Computed values

Compound; Space group; Functional; Remark; Result
Ni3In2Bi2; C2/m; DFT-r2SCAN; -; volume 19 Å³ per atom
hafnium zirconium titanium nitride (HfZr2Ti2N5); R-3m, No. 166; revTPSS; doubtful: it includes the strain energy of another functional's geometry; formation energy -1.8 eV per atom